Calculated properties

According to HSE06, Nb$_3$PdS$_6$ (11-20) (R-3) (8.7 Å slab) has a work function φ of 5.33 eV.
At the PBEsol level, $\mathrm{Va_{S}}^{0}$ (site 2 of 2) in ordered CdS$_{0.5}$Se$_{0.5}$ (Pmm2) (24-atom supercell, elemental reference states) shows a ΔE$_f$ of 2.82 eV.
At the GAM level, $\mathrm{Pd_{Pt}}^{0}$ (site 5 of 5) in RuPt$_{14}$Pd (P4/mmm) (32-atom supercell) shows a DOS within ~0.4 eV of E$_F$ of 1.568 states/eV per atom.
At the TPSS level, LaYbH$_2$O$_4$ (Pm) shows a conduction-band effective mass of 0.50 m_e.
According to vdW-DF-cx, Pd$_8$AuIn$_2$ (001) (C2/m) (12.1 Å slab) has a DOS within ~0.2 eV of E$_F$ of 0.625 states/eV per atom.
According to r²SCAN+D3(BJ), $\mathrm{Va_{Ga}}^{0}$ (site 2 of 2) in Zn$_3$Ga$_2$Ge$_3$N$_8$ (P-4) (32-atom supercell, elemental reference states) has a ΔE$_f$ of 7.00 eV.
At the PBEsol level, IrPd$_8$ (I4/mmm) shows a bulk modulus B of 222 GPa.
At the r2SCAN level, L12 DyAl$_3$ (111) (9.7 Å slab) shows a surface energy γ of 1.33 J/m2.